1. BaV2O6·H2O (P212121), on the r2SCAN structure: PBE0 calculated minimum direct energy gap 5.54 eV
2. fluorite CdF2 (Fm-3m): BLYP (remark: of the electrons alone, at long wavelengths) refraction index 1.69, birefringence magnitude 0.000; vs experiment: refractive index 1.56 (at 589 nm, 298 K)
3. KAsSe$_2$ (Cc, no. 9): AM05 unit-cell edge length a 7.834 Å, lattice constant b 11.269 Å, c lattice constant 12.666 Å, lattice angle β 106.57 degrees
4. Gd(NO$_3$)(OH)$_2$ (P2$_1$, no. 4): r2SCAN+D3 unit-cell edge length a 6.268 Å, lattice constant b 3.715 Å, c lattice constant 7.677 Å, lattice angle β 96.87 degrees
5. UO$_2$ (Fm-3m, no. 225), r2SCAN+U relaxed structure: r2SCAN0 calculated minimum direct energy gap 3.79 eV; vs experiment: band gap 2.3 eV
6. Ba$_2$GdInSe$_5$ (Cmc2$_1$, no. 36): vdW-DF3-opt2 μ$_{spin}$(Gd) 6.88 Bohr magnetons
7. CrB-type ZrPd, at the r2SCAN geometry: RPA cohesion energy 5.43 eV per atom
8. layered perovskite Sr2RuO4 (I4/mmm): PBE0 calculated minimum direct energy gap 2.32 eV